Relaxed structures from a DFT study of the reaction O-SiHMe(OEt)* + O3 → O-SiH(OEt)(OOOMe)* (oxidant's insertion; following O-H* + SiHMe(OEt)2 → O-SiHMe(OEt)* + EtOH; the grafted Si is bonded to one O of the surface) on α-cristobalite SiO2(101) with 4.9 single silanols per nm²

They can include metastable forms and reference structures, such as a clean host or a free molecule. Learned potentials proposed many of the starting structures, and made any amorphous part.

A slab (C3H24O68Si33), relaxed in r2SCAN+rVV10 with the first 40 atoms held:
128
Lattice="12.8567 0 0 -2.0524 12.6918 0 0 0 25" pbc="T T F"
H 7.08 2.814 6
H 3.353 5.987 6
H -0.375 9.16 6
H 8.755 12.333 6
H 1.73 0.184 6.474
H 10.859 3.357 6.474
H 7.132 6.53 6.474
H 3.405 9.703 6.474
O 5.86 1.102 7.332
O 2.133 4.275 7.332
O 11.262 7.448 7.332
O 7.535 10.621 7.332
Si 6.589 2.542 7.355
Si 2.862 5.715 7.355
Si -0.866 8.888 7.355
Si 8.264 12.061 7.355
Si 2.254 0.294 7.843
O 9.266 0.518 7.774
Si 11.383 3.467 7.843
O 5.539 3.691 7.774
Si 7.656 6.64 7.843
O 1.812 6.864 7.774
Si 3.929 9.813 7.843
O 10.942 10.037 7.774
O 0 2.816 7.898
O 9.129 5.989 7.898
O 5.402 9.162 7.898
O 1.675 12.335 7.898
Si 5.232 0.017 8.345
O 2.383 1.84 8.29
Si 1.505 3.19 8.345
O 11.512 5.013 8.29
Si 10.634 6.363 8.345
O 7.785 8.186 8.29
Si 6.907 9.536 8.345
O 4.058 11.358 8.29
O 7.806 2.577 8.414
O 4.078 5.75 8.414
O 0.351 8.923 8.414
O 9.48 12.096 8.414
Si 9.109 1.72 8.855
O 10.408 2.678 8.864
Si 5.378 4.893 8.856
O 6.681 5.847 8.863
Si 1.65 8.064 8.852
O 2.952 9.022 8.864
Si 10.777 11.238 8.851
O -0.774 12.189 8.866
O 5.215 0.638 9.84
O 1.523 3.853 9.808
O 10.662 7.004 9.824
O 6.945 10.18 9.819
O 1.46 7.484 10.349
O 10.548 10.667 10.344
O 8.946 1.154 10.361
O 5.195 4.333 10.362
O 0.122 2.151 11.233
Si 0.858 3.595 11.246
O 9.197 5.343 11.233
O 5.459 8.528 11.215
Si 4.598 0.43 11.319
Si 9.986 6.759 11.261
Si 6.261 9.936 11.252
O 1.735 11.716 11.346
O -0.195 4.776 11.576
O 8.967 7.965 11.59
O 5.254 11.152 11.574
O 3.606 1.65 11.69
Si 9.42 1.369 11.898
Si 5.668 4.558 11.897
Si 1.927 7.684 11.887
Si 11.045 10.853 11.873
O -0.346 10.204 12.049
O 3.407 7.093 12.134
O 10.899 0.784 12.165
O 7.134 3.938 12.155
O 9.512 2.936 12.278
O 5.797 6.127 12.263
O 2.031 9.248 12.274
O -1.661 12.412 12.265
O 5.797 0.431 12.402
Si 12.458 1.124 12.384
O 2.028 3.672 12.35
Si 8.682 4.314 12.381
O 11.14 6.771 12.396
Si 4.948 7.496 12.363
O 7.412 9.941 12.389
Si 1.177 10.61 12.386
Si -0.399 5.893 12.734
Si 8.732 9.078 12.745
O 8.373 0.575 12.837
Si 3.33 2.816 12.79
O 0.879 6.881 12.824
O 10.001 10.077 12.837
Si 5.061 12.251 12.751
O 4.615 3.801 12.862
O -0.123 1.815 13.837
O 8.913 5.013 13.84
O 5.163 8.211 13.816
O 1.315 11.198 13.876
H 0.81 1.833 14.114
O -0.737 5.152 14.147
O 2.888 2.219 14.225
H 9.821 4.974 14.172
H 6.067 8.181 14.161
O 8.382 8.341 14.155
H 4.946 10.54 14.182
O 4.848 11.5 14.174
H -0.383 4.263 14.266
H 8.718 7.446 14.281
H 3.488 1.6 14.702
H 6.556 1.924 14.685
O 4.472 0.403 15.339
Si 1.692 11.638 15.374
H 5.397 2.906 15.592
C 6.134 2.106 15.675
H 2.517 10.659 16.09
O 0.175 11.78 16.063
C 5.513 0.852 16.239
H 6.252 0.054 16.329
H 6.936 2.447 16.331
H 0.506 0.916 16.428
H 5.06 1.041 17.216
H 0.962 2.449 17.222
O 2.381 1.05 17.306
C 0.989 1.362 17.298
O 0.461 12.338 17.398
H 0.514 1.029 18.221

A slab (C3H24O68Si33), relaxed in r2SCAN+rVV10 with the first 40 atoms held:
128
Lattice="12.8567 0 0 -2.0524 12.6918 0 0 0 25" pbc="T T F"
H 7.08 2.814 6
H 3.353 5.987 6
H -0.375 9.16 6
H 8.755 12.333 6
H 1.73 0.184 6.474
H 10.859 3.357 6.474
H 7.132 6.53 6.474
H 3.405 9.703 6.474
O 5.86 1.102 7.332
O 2.133 4.275 7.332
O 11.262 7.448 7.332
O 7.535 10.621 7.332
Si 6.589 2.542 7.355
Si 2.862 5.715 7.355
Si -0.866 8.888 7.355
Si 8.264 12.061 7.355
Si 2.254 0.294 7.843
O 9.266 0.518 7.774
Si 11.383 3.467 7.843
O 5.539 3.691 7.774
Si 7.656 6.64 7.843
O 1.812 6.864 7.774
Si 3.929 9.813 7.843
O 10.942 10.037 7.774
O 0 2.816 7.898
O 9.129 5.989 7.898
O 5.402 9.162 7.898
O 1.675 12.335 7.898
Si 5.232 0.017 8.345
O 2.383 1.84 8.29
Si 1.505 3.19 8.345
O 11.512 5.013 8.29
Si 10.634 6.363 8.345
O 7.785 8.186 8.29
Si 6.907 9.536 8.345
O 4.058 11.358 8.29
O 7.806 2.577 8.414
O 4.078 5.75 8.414
O 0.351 8.923 8.414
O 9.48 12.096 8.414
Si 10.776 11.238 8.847
Si 9.109 1.721 8.853
O 10.408 2.678 8.864
Si 5.377 4.892 8.856
O 6.681 5.847 8.863
Si 1.65 8.065 8.853
O 2.952 9.02 8.864
O -0.775 12.189 8.866
O 5.235 0.63 9.841
O 1.518 3.836 9.821
O 10.67 7.01 9.82
O 6.942 10.17 9.826
O 10.539 10.651 10.331
O 8.941 1.155 10.356
O 5.191 4.334 10.363
O 1.454 7.492 10.352
O 9.218 5.327 11.213
O 5.468 8.507 11.223
Si 4.598 0.401 11.308
O 0.123 2.141 11.257
Si 0.874 3.576 11.273
Si 9.993 6.747 11.252
Si 6.266 9.917 11.263
O 1.729 11.69 11.302
O -0.168 4.763 11.622
O 8.96 7.941 11.585
O 5.262 11.133 11.599
O 3.607 1.624 11.667
Si 9.425 1.365 11.889
Si 5.674 4.539 11.897
Si 1.931 7.689 11.887
Si 11.047 10.834 11.853
O -0.348 10.173 12.023
O 10.895 0.756 12.142
O 7.15 3.929 12.127
O 3.406 7.08 12.117
O -1.656 12.389 12.248
O 9.533 2.931 12.275
O 5.792 6.105 12.285
O 2.044 9.251 12.284
O 5.777 0.391 12.415
Si 12.452 1.095 12.388
O 2.048 3.63 12.378
Si 8.696 4.305 12.364
O 11.146 6.769 12.389
Si 4.945 7.477 12.367
O 7.415 9.911 12.402
Si 1.169 10.603 12.364
Si -0.39 5.904 12.75
Si 8.741 9.052 12.743
O 8.362 0.593 12.827
Si 3.355 2.767 12.793
O 0.884 6.893 12.83
O 10.005 10.059 12.822
Si 5.069 12.25 12.76
O 4.639 3.756 12.86
O 8.915 5.023 13.816
O 5.133 8.195 13.821
O 1.269 11.25 13.833
O -0.159 1.743 13.859
H 0.757 1.741 14.173
O 2.955 2.131 14.222
H 9.809 4.953 14.177
O -0.761 5.231 14.186
H 8.694 7.373 14.22
H 6.019 8.149 14.203
O 8.46 8.308 14.165
H 4.938 10.569 14.223
O 4.904 11.532 14.205
H -0.264 4.458 14.468
H 11.483 8.416 14.536
H 3.512 1.451 14.658
H 6.473 1.739 15.05
H -1.498 10.01 15.322
Si 1.858 11.32 15.335
C -1.17 8.978 15.447
O 4.346 0.194 15.516
O 0.25 8.919 15.586
H 2.931 10.359 15.596
H 5.229 2.694 15.874
C 5.968 1.902 16.003
H 11.201 8.512 16.305
O 0.635 11.066 16.444
C 5.321 0.63 16.491
H 4.015 12.532 16.616
H 6.708 2.241 16.729
O 0.616 9.626 16.755
H 4.805 0.783 17.443
